adsorbate-free VN(100), recoil ejection of V from the surface, kick along the outward normal to the V atom, which has 5 V-N bonds to the surface and lies 0.33 Å below the highest atom, 0.67 nm² cell at 0 K, one trajectory after a recoil of 8.125 eV by r2SCAN molecular dynamics => magnetic moment within the V's atomic spheres (at 9.58 fs) 1.82 μB, magnetic moment within the V's atomic spheres (at 20.09 fs) 2.45 μB, magnetic moment within the V's atomic spheres (at 29.65 fs) 2.68 μB, magnetic moment within the V's atomic spheres (at 43.39 fs) 2.94 μB, magnetic moment within the V's atomic spheres (at 60.09 fs) 3.18 μB, magnetic moment within the V's atomic spheres (at 82.55 fs) 3.36 μB